Calculated properties

Calculations on Pt_Si in alpha-quartz silica (M_tot = 1 μ_B at q = -1, M_tot = 0 μ_B at q = -2, metastable state at q = -2) with r2SCAN meta-GGA (remark: such values missed their lab check) yield an emission width at 0 K (electron capture at charge -1) of 0.58 eV and an emission width at 0 K (hole capture at charge -2) of 0.54 eV.
Calculations on the etch step (*Si)2(*SiH)GeH + H2O(g) → (*Si)2GeH(OH) + *SiH2 (H2O breaking the Ge-Si dimer bond) on (100)-(2×1) Si₀.₅Ge₀.₅ with one H on each dimer atom (four-coordinate germanium site, initial bond distances 1.54 Å to hydrogen and 2.40, 2.41 and 2.44 Å to silicon, 1.22 nm² cell) with r²SCAN+rVV10 (remark: this method missed its lab check on barriers; one random arrangement of the alloy) yield an activation barrier (from the adsorbed state) of 1.59 eV, a transition-state energy (relative to the separated reactants) of 1.33 eV, a reverse barrier of 1.35 eV and an overall barrier (largest rise from any state to a later one) of 1.59 eV.
Calculations on a C atom (in C11H24HfN3, which has no bond to the surface; bonded to 3 H and N; 7.1 Å above the adsorbate-free surface's top heavy atom; one of 5 alike) of reacted HfCp(NMe2)3 (turned into C11H24HfN3 (with H from the slab, with no bond to the surface)) on Ru(0001), with a full layer of H in fcc hollows (coverage 0.99 per nm²) with r²SCAN on r²SCAN+rVV10 geometries (remark: other products may be lower) yield a Bader charge of C (ground state) of 0.35 e and a range of the initial-state C 1s shifts over the like atoms (highest less lowest) of 0.31 eV.
Calculations on an O atom (bonded to 2 Ga and 1 Zn; 2.89 Å from the defect) at an O vacancy holding two H (charge 0; as two H on metals; the missing O was bonded to 1 In, 1 Ga and 1 Zn; nearest metals Ga at 2.0 Å, Zn at 2.2 Å, In at 2.2 Å, Ga at 3.0 Å and Zn at 3.7 Å) in underdense amorphous InGaZnO₄ of density 4.75 g/cm³ with HSE06 on r²SCAN geometries (remark: such values missed their lab check; a learned potential made the glass) yield a quadrupole coupling C_Q of ¹⁷O of 4.92 MHz.